First-principles data

When a neutral aluminum-on-antimony antisite defect (Al_Sb) (site 3 of 5) in Ga5AlPSb5 (#1) (supercell of 24 atoms) is calculated with DFT-HSE06, the computed energy gap between occupied and unoccupied states is 0.000 eV. We ran LDA+U on Mo3Zn2N (#213) and found that its computed energy gap between occupied and unoccupied states is 0.000 eV. We ran GAM on Pb substituting for Cu in chalcopyrite CuInSe2 (I-42d) (1 in 8) and found that its computed energy gap between occupied and unoccupied states is 0.000 eV. When Ga5AlAs4Sb2 (#156) is calculated with rev-vdW-DF2, the computed energy gap between occupied and unoccupied states is 0.000 eV. We ran DFT-PBEsol on the neutral antimony self-interstitial (Sb_i) in FeNiSb6 (#12) (supercell of 32 atoms) and found that its computed energy gap between occupied and unoccupied states is 0.000 eV. We ran HSE06+D3(BJ) on silicon replacing gallium (Si_Ga) (next to 1 In and 3 Se) in In2GaTeSe2 (#156) (25% Si-doped) and found that its computed energy gap between occupied and unoccupied states is 0.000 eV. When iodine replacing bromine (I_Br) in Cs2CuBrCl6 (#139) (1/4 substitution) is calculated with DFT-HSE06 (remark: doubtful), the computed energy gap between occupied and unoccupied states is 0.929 eV. When a neutral vacancy on the bromine sublattice (V_Br) (site 2 of 2) in NaLi2BiBr6 (#146) (supercell of 40 atoms) is calculated with B1WC, the computed energy gap between occupied and unoccupied states is 1.865 eV, the total magnetization of the cell is 1 μB and the maximum site-projected spin moment is 0.412 μB. We ran DFT-r2SCAN on As substituting for Al in Nb3Al2C (P4132) (1 in 8) and found that its computed energy gap between occupied and unoccupied states is 0.000 eV. When titanium replacing niobium (Ti_Nb) (next to 2 As and 4 P) in TaNbAsP (#1) (1/12 substitution) is calculated with DFT-HSE06, the computed energy gap between occupied and unoccupied states is 0.000 eV. We ran r2SCAN+D3(BJ) on Na substituting for Cu in Cu3N (Pm-3m) (1 in 24) and found that its computed energy gap between occupied and unoccupied states is 0.169 eV. When As substituting for N (site 1 of 5) in Ga8N5P3 (P3m1) (1 in 15) is calculated with DFT (LDA), the computed energy gap between occupied and unoccupied states is 0.000 eV. We ran BLYP on a neutral vacancy on the silicon sublattice (V_Si) (site 1 of 8) in GeSi2 (#6) (supercell of 24 atoms) and found that its computed energy gap between occupied and unoccupied states is 0.000 eV. When gallium replacing cadmium (Ga_Cd) in Cd2Sn2PAs3 (#5) (1/8 substitution) is calculated with r2SCAN+D3(BJ)-ATM, the computed energy gap between occupied and unoccupied states is 0.000 eV. We ran mTASK on In3N2P (#146) and found that its computed energy gap between occupied and unoccupied states is 0.000 eV. We ran HSEsol on a neutral vacancy on the antimony sublattice (V_Sb) (6-fold site) in BiSbSTe2 (#1) (supercell of 30 atoms) and found that its computed energy gap between occupied and unoccupied states is 0.000 eV and its maximum site-projected spin moment is 0.202 μB.